single Cl₂ molecule on freestanding graphene with a pore formed by removing one six-carbon ring and substituting O for the 6 edge atoms, dissociated; r²SCAN+rVV10 (remark: some fragments have no bond to the sheet; one such state, which may not be the lowest); Bader charge of the molecule's atoms together -1.05 e; shortest distance from the molecule's Cl to the sheet's C 2.66 Å; largest displacement of an atom of the sheet 0.06 Å; net spin moment 0.00 μB; size of the largest atomic moment that opposes the main one (in its PAW sphere) 0.17 μB; size of the largest atomic moment (in its PAW sphere) 0.17 μB